First-principles data

According to transition-state theory on optB88-vdW//r2SCAN+rVV10, pyrrole adsorbed on methyl-functionalized amorphous SiO₂ (model of SiOCH) with 2.8 Si-CH₃/nm² and 1.4 OH/nm² (1.45 nm² supercell, gas pressure 10 Pa) (remark: not checked against measurements; one patch of a glass that a learned potential made; the slab may have a lower form) has a log10 θ_mol,eq (fractional, non-reactive) at 250 °C of -5.0.
According to transition-state theory on rev-vdW-DF2//r2SCAN+rVV10, CF3C2H4SH adsorbed on pristine W(110) (1.13 nm² supercell, gas pressure 10 Pa) (remark: this method missed its lab check on desorption) has a log10 θ_mol,eq (fractional, non-reactive) at 250 °C of 0.0.
At the transition-state theory on r2SCAN+rVV10 level, Mo(CO)6 adsorbed on a full inhibitor layer of trichloro(propyl)silane (bound by Si(nPr)Cl3 + H* → SiC3H7Cl2* + HCl; 2.6 per nm²) on a-Si₃N₄ surface bearing 4.3 NH₂ groups and 4.3 NH groups per nm² (1.16 nm² supercell, gas pressure 10 Pa) (remark: not checked against measurements; one patch of a glass that a learned potential made; the slab has a lower form; with estimated vibrations) shows a log10 θ_mol,eq (fractional, non-reactive) at 250 °C of -7.6.
According to transition-state theory on optB88-vdW//r2SCAN+rVV10, (cyclopentadienyl)tris(dimethylamido)hafnium adsorbed on bare Co(0001) (0.84 nm² cell, gas at 10 Pa) (remark: not checked against measurements; crowded by its periodic images) has a log10 θ_mol,eq (fractional, non-reactive) at 250 °C of -3.3.
According to transition-state theory on HSE06-D3(BJ)//r2SCAN+rVV10, HfCl4 adsorbed on a full inhibitor layer of acetylacetone (enol) (bound by Hacac + OH* → C5H7O2* + H2O; 2.0 per nm²), less one molecule per cell, on amorphous TiO₂ with 4.1 OH/nm² (1.46 nm² supercell, gas pressure 10 Pa) (remark: not checked against measurements; a better pose may have been missed; one patch of a glass that a learned potential made; with estimated vibrations) has a log10 θ_mol,eq (fractional, non-reactive) at 250 °C of 0.0.
According to transition-state theory on ωB97M-V//r2SCAN+rVV10, MoCl5 adsorbed on amorphous HfO₂ with 6.7 OH/nm² (1.19 nm² supercell, gas pressure 10 Pa) (remark: not checked against measurements; includes a rearrangement of the surface; one patch of a glass that a learned potential made) has a log10 θ_mol,eq (fractional, non-reactive) at 250 °C of 0.0.
According to transition-state theory on r2SCAN+rVV10, trimethylamine adsorbed on bare Cu(111) (0.88 nm² cell, gas at 10 Pa) has a log10 θ_mol,eq (fractional, non-reactive) at 250 °C of -3.1.
According to transition-state theory on rev-vdW-DF2//r2SCAN+rVV10, MoCl5 adsorbed on a full inhibitor layer of aniline (bound by aniline → C6H6N* + H*; 4.5 per nm²) on pristine C54-TiSi₂(001) (1.57 nm² supercell, gas pressure 10 Pa) (remark: not checked against measurements; the adsorbed precursor is ionized, so this holds only at about one per cell; the slab has a lower form; with estimated vibrations) has a log10 θ_mol,eq (fractional, non-reactive) at 400 °C of -7.8.
At the transition-state theory on optB88-vdW//r2SCAN+rVV10 level, tetrakis(dimethylamido)hafnium adsorbed on a full inhibitor layer of acetic acid (bound by AcOH + OH* → C2H3O2* + H2O; 5.7 per nm²), less one molecule per cell, on native cobalt oxide, modelled as wurtzite CoO(0001) with 5.7 bridging OH/nm² (1.40 nm² supercell, gas pressure 10 Pa) (remark: not checked against measurements; this method nearly closes the oxide's gap; with estimated vibrations) shows a log10 θ_mol,eq (fractional, non-reactive) at 250 °C of -5.9.
At the transition-state theory on rev-vdW-DF2//r2SCAN+rVV10 level, MoCl5 adsorbed on a full inhibitor layer of aniline (bound by aniline + OH* → C6H6N* + H2O; 4.2 per nm²) on Cu₂O(100) model of the Cu native oxide, with 5.6 bridging OH sites per nm² (1.43 nm² supercell, gas pressure 10 Pa) (remark: not checked against measurements; the adsorbed precursor is ionized, so this holds only at about one per cell; with estimated vibrations) shows a log10 θ_mol,eq (fractional, non-reactive) at 400 °C of -7.9.
At the transition-state theory on r2SCAN+rVV10 level, isopropoxodimethylaluminium adsorbed on a full inhibitor layer of (dimethylamino)trimethylsilane (bound by SiMe3(NMe2) → SiC5H14N* + ½ H2; 1.9 per nm²), less one molecule per cell, on pristine Ru(0001) (1.57 nm² supercell, gas pressure 10 Pa) (remark: not checked against measurements; with estimated vibrations) shows a log10 θ_mol,eq (fractional, non-reactive) at 250 °C of 0.0.
According to transition-state theory on r2SCAN+rVV10, RuO4 adsorbed on bare NiSi(010), in the setting Pnma, whose b is the shortest axis (1.13 nm² cell, gas at 10 Pa) (remark: not checked against measurements; the adsorbed molecule has a nearly broken bond; the slab has a lower form) has a log10 θ_mol,eq (fractional, non-reactive) at 250 °C of 0.0.
According to transition-state theory on r2SCAN+rVV10, bis(ethylbenzene)molybdenum adsorbed on a full inhibitor layer of acetic acid (bound by AcOH → C2H3O* + O* + ½ H2; 3.9 per nm²) on pristine Mo(110) (1.54 nm² supercell, gas pressure 10 Pa) (remark: not checked against measurements; with estimated vibrations) has a log10 θ_mol,eq (fractional, non-reactive) at 250 °C of -3.1.
At the transition-state theory on rev-vdW-DF2//r2SCAN+rVV10 level, acetylacetone (enol) adsorbed on clean TiN(100) (1.16 nm² supercell, gas pressure 10 Pa) (remark: not checked against measurements) shows a log10 θ_mol,eq (fractional, non-reactive) at 250 °C of -0.2.
According to transition-state theory on optB88-vdW//r2SCAN+rVV10, tricarbonyl(trimethylenemethane)ruthenium adsorbed on a full inhibitor layer of aniline (bound by aniline + OH* → C6H6N* + H2O; 2.3 per nm²), less one molecule per cell, on hydroxylated m-ZrO₂(1̄11) surface (4.5 bridging OH/nm²) (1.33 nm² supercell, gas pressure 10 Pa) (remark: not checked against measurements; with estimated vibrations) has a log10 θ_mol,eq (fractional, non-reactive) at 250 °C of -2.5.
According to transition-state theory on rev-vdW-DF2//r2SCAN+rVV10, bis(ethylcyclopentadienyl)ruthenium adsorbed on a full inhibitor layer of acetic acid (bound by AcOH + OH* → C2H3O2* + H2O; 5.4 per nm²) on amorphous Al2O3 with 7.2 OH per nm² (1.11 nm² cell, gas at 10 Pa) (remark: not checked against measurements; crowded by its periodic images; one patch of a glass that a learned potential made; the reference layer relaxed to a lower form; the slab has a lower form; with estimated vibrations) has a log10 θ_mol,eq (fractional, non-reactive) at 250 °C of -8.1.